Computed values

Nb3S4 in #176, (10-10)-oriented surface | RPBE | energy of oxygen adsorption with the revised Perdew–Burke–Ernzerhof (RPBE) functional -2.23 eV